Simulation summary

Q: What does DFT-HSE06 give for N at the O position complexed with Ga at the Zn position (NO–GaZn) in wurtzite ZnO (space group P6₃mc) (charge +1, spin 1/2, about Cs symmetry, nucleus: Zn with 3 O at 1.93 to 1.94 Å and 1 N at 2.15 Å, 2.15 Å from the atom with the most spin)?
A: The ⁶⁷Zn quadrupolar coupling constant CQ is 35.4 MHz, the nuclear quadrupole coupling asymmetry η is 0.22, the Voronoi spin population of the atom is 0.057 electrons, the Ns↑ − Ns↓ in the atom's PAW sphere is -0.005 electrons, the net p-electron spin within the atom's projector augmented-wave sphere is 0.023 electrons and the integrated d spin density inside the atomic PAW sphere is 0.035 electrons.